| crystal | case | method | Si-Ge bond length of the newly formed bond in the product [Å] | Cl-Ge bond length of the newly formed bond in the product [Å] |
|---|---|---|---|---|
| Si(001)-(2×1):H surface, apart from the reacting sites | reaction SiCl4(g) → SiCl3* + Cl* (dissociative adsorption) at neighbouring atoms of two dimers in one row (bare Ge and bare Ge), 2.36 nm² surface cell | r2SCAN+rVV10 | 2.37 | 2.19 |